Simulation summary

Crystal & Space group & Functional & Result \\
\hline
CrTeCl & P3m1 & r²SCAN+rVV10 & antiferromagnetic transition temperature 48 K; magnetic transition temperature (MFA) 335 K; paramagnetic Curie–Weiss temperature 323 K; spin-wave bandwidth 101 meV \\
Zn₂InAl & R-3m & r²SCAN & worst-axis resistivity scaling figure of merit ρ_0 × λ 15.5 ×10⁻¹⁶ Ω m² \\